Simulation summary

Calculations on epsilon-ditungsten carbide (biaxially strained by -2% in the (112̄0) plane) with MACE-MPA-0 (machine-learned potential) yield a strain energy E_s of 17.91 meV atom⁻¹ and a half-trace of the in-plane stress tensor (compression negative) of -11.55 GPa.
Calculations on GaAg₂Ca₃ (P4/mmm, No. 123) (biaxially strained by -2% in the (100) plane) with DFT (PBEsol) (remark: doubtful) yield a strain energy E_s of 5.111 meV atom⁻¹.
With DFT (r2SCAN), we obtain for lithium cyanide (LiCN) (Pnma, No. 62) (shear strain of +1.2% between the [001] and [010] directions) a strain energy E_s of 0.142 meV atom⁻¹ and a τ_shear of 0.061 GPa.
Calculations on Al₂Ga₄PSb₅ (R3, No. 146) (-4.5% biaxial (101̄0) strain at constant perpendicular cell length) with SevenNet-0 (machine-learned potential) yield a strain energy E_s of 41.15 meV atom⁻¹ and a half-trace of the in-plane stress tensor (compression negative) of -5.613 GPa.
With DFT (PBEsol), we obtain for wolframite-type MgWO4 (P2/c) (+1% biaxial strain in the (001) plane) a strain energy E_s of 1.474 meV atom⁻¹ and a half-trace of the in-plane stress tensor (compression negative) of 2.442 GPa.
Calculations on CdCr2VO6 (R3) (+3% uniaxial strain along [11-20], other dimensions held) with DFT (r2SCAN) (remark: doubtful: the cells may differ in a second way, such as a distortion that only some of them made, so their differences needn't come from the stated change) yield a strain energy E_s of -2.299 meV atom⁻¹.
Calculations on GeC (P63/mmc) (-3.6% uniaxial strain along [0001]) with GFN1-xTB (tight binding) (remark: doubtful: it relaxed to a cell whose proportions differ from the given one's by over 8%) yield a strain energy E_s of 0.907 meV atom⁻¹ and a longitudinal stress in uniaxial tension (+) or compression (−) of -0.450 GPa.
Calculations on triiron boride (Fe₃B) (Pnma, No. 62) (biaxially strained by -1% in the (010) plane) with DFT (r2SCAN) (remark: doubtful) yield a strain energy E_s of 2.133 meV atom⁻¹ and a half-trace of the in-plane stress tensor (compression negative) of -3.537 GPa.
Calculations on Ba₆SiGeO₂ (I4̄2m, No. 121) (+3% axial strain in the [110] direction) with mBEEF yield a strain energy E_s of 3.867 meV atom⁻¹ and a longitudinal stress in uniaxial tension (+) or compression (−) of 1.422 GPa.
Calculations on VNiSi (Pnma) (-3% biaxial strain in the (010) plane, other dimensions held) with DFT (r2SCAN) (remark: doubtful) yield a strain energy E_s of 33.65 meV atom⁻¹.
Calculations on a 2D sheet of BiSb₃SeTe₅ (uniaxial strain ε_yy = +4%, y in-plane and ⊥ shortest lattice vector) with MACE-MPA-0 (machine-learned potential) yield a strain energy E_s of 6.399 meV atom⁻¹ and a uniaxial stress (tension positive) of 1.518 N/m.
Calculations on Sc₂MgGeN₄ (I4̄2m, No. 121) (-1% axial strain in the [100] direction) with DFT (PBEsol) yield a strain energy E_s of 0.340 meV atom⁻¹ and a longitudinal stress in uniaxial tension (+) or compression (−) of -0.764 GPa.